monoclinic In₆TeSSe₄ in Cm
functional: SevenNet-l3i5+D3(BJ) (machine-learned potential)
formation energy per atom: -0.47 eV atom⁻¹